Computed values

We ran hybrid DFT (HSE06) on O_i near the interfaces of HfO₂ with a SiO₂ interlayer on Si(001) (1.6 Å into the amorphous HfO2 from interface 2, the first interface of SiO2 with HfO2, bonded to 4 Hf at charge -2) (remark: one site in one model; shallow levels aren't counted) and found that its Fermi-level-independent charge state within the band gap of Si is -2 e.

When near-interface O vacancy in Si₄O₅N₂/Si(001) (distance from interface 1 into the amorphous Si₄O₅N₂: 1.5 Å) is calculated with TASK (remark: one site in one model; shallow levels aren't counted), the Fermi-level-independent charge state within the band gap of Si is 0.00 e.

When a Si dangling bond (backed by two O and one Si) with added OH near the interface of SiO2 on Si(001) (model 2) (distance from interface 1 into the amorphous SiO₂: 0.9 Å) is calculated with hybrid DFT (HSE06) (remark: one site in one model; shallow levels aren't counted; a lower structure may be missing), the Fermi-level-independent charge state within the band gap of Si is 0.00 e.

We ran TASK on P_Si + H near the HfO₂/Si(001) interface (3.1 Å below the upper HfO₂/Si(001) interface (interface 1), in the Si) (remark: one site in one model; shallow levels aren't counted; its depth differs with its charge) and found that its Fermi-level-independent charge state within the band gap of Si is 2 e.